Computed values

RuAl₂ in No. 139, (001) biaxial strain, ε = +0.5%; MACE-MPA-0 (machine-learned potential) (remark: without LO-TO splitting); highest-frequency Γ mode without LO–TO splitting: 416 cm⁻¹
RuNi₂Si₆ in No. 139; PET-OMat-S (machine-learned potential); stiffness matrix element C44: 47.90 GPa; Poisson's ratio from the Hill-averaged bulk and shear moduli: 0.392; longitudinal wave speed cL in a polycrystal: 6.292 km/s; transverse elastic wave velocity in the polycrystal: 2.654 km/s; Debye characteristic temperature from elastic data: 371.2 K
Lu2FeGa8 in P4/mmm; BLYP; DOS near EF (about ±0.4 eV): 0.468 states/eV per atom
Li2Ag4O3 in P-3m1, at 6 GPa; PBEsol; computed band gap: 0.00 eV
Ti2CN in C2/m; PBEsol; formation enthalpy: -1.48 eV/atom
dhcp Al; rSCAN; DOS near EF (about ±0.2 eV): 0.368 states/eV per atom; ⟨vF⟩: 13.40 10⁵ m/s
EuTiGe2 in Cmmm; PBE+U; volume per atom: 22.1 Å^3/atom
ordered Hg₃P₀.₅As₁.₅ in No. 166; r²SCAN; formation enthalpy: 0.36 eV/atom
SiMoO5 in Amm2; PBEsol; density: 4.305 g/cm3; average nearest-neighbour interatomic distance: 1.803 angstrom; lattice constant a: 3.628 angstrom; unit cell dimension b: 3.620 angstrom; unit-cell parameter c: 11.98 angstrom; average distance from the Si site to its 5 nearest neighbors: 1.812 angstrom
SbTaS2Se2 in P-6m2, +0.5% uniaxial strain along [11-20]; PBE+D3(BJ); DOS near EF (about ±0.2 eV): 0.604 states/eV per atom; elastic strain energy: 0.195 meV/atom; tension-positive uniaxial stress: 0.568 GPa
Ca₄BiSbO in No. 107; MACE-MPA-0 (machine-learned potential) (remark: without LO-TO splitting); highest-frequency Γ mode without LO–TO splitting: 291 cm⁻¹
GaB₆P₇ in No. 160; MACE-MPA-0 (machine-learned potential); formation enthalpy: -0.30 eV/atom
La3ScGe3 in P-6m2, at 4.5 GPa; PBE (remark: doubtful); DOS near EF (about ±0.2 eV): 0.379 states/eV per atom
MgZn5O6 in P-3m1, -3% uniaxial strain along [11-20]; PBE; elastic strain energy: 5.962 meV/atom; tension-positive uniaxial stress: -6.323 GPa
Zr₂TiVSi₈ in No. 3; MACE-MPA-0 (machine-learned potential); formation enthalpy: -0.47 eV/atom
rutile TiO₂ in No. 136, under uniaxial strain of -2.4% in the [001] direction, other dimensions fixed; GFN1-xTB (tight binding); harmonic average of the effective mass of holes over crystal directions: 0.893 m₀; elastic strain energy: 5.820 meV/atom; tension-positive uniaxial stress: -8.700 GPa; vs experiment: unstrained TiO2 (anatase, I41/amd): hole mass = 0.8 m_e (298 K)